Calculated properties

With HSE06, we obtain for the (100) NiYF5 surface (space group C2/c, monoclinic) (film thickness 8.1 Å) (remark: not the ground state) an E_surf of 0.91 J m-2.
With GGA-PBEsol, we obtain for the (010) surface of B4PAs2Sb (space group Cm) (5.1 Å film) an E_surf of 1.59 J m-2.
Calculations on the (100) Al2Sc2La surface (space group P4/mbm, tetragonal) (film thickness 8.5 Å) with SevenNet-l3i5 (machine-learned potential) yield an E_surf of 1.17 J m-2.
Calculations on the (11-20) surface of Zr2NiAsP (space group P63/mmc) (7.6 Å film) with r²SCAN yield an E_surf of 1.87 J m-2.
Calculations on the (100) AlGa2Zr surface (space group I-4m2, tetragonal) (film thickness 7.7 Å) with HSE06 (remark: doubtful: it includes the strain energy of another functional's geometry) yield an E_surf of 1.69 J m-2.
With LDA, we obtain for the (10-10) Pt2CoRh surface (space group R-3m, rhombohedral) (film thickness 7.8 Å) (remark: doubtful: it includes the strain energy of another functional's geometry) an E_surf of 2.82 J m-2.
Calculations on the (100) surface of Pu2Rh2In (space group P4/mbm) (11.1 Å film) with LDA yield an E_surf of 1.67 J m-2.
With r2SCAN+D3(BJ)-ATM, we obtain for the (010) surface of MgCd5Te6 (space group Cm) (13.7 Å film) an E_surf of 0.36 J m-2.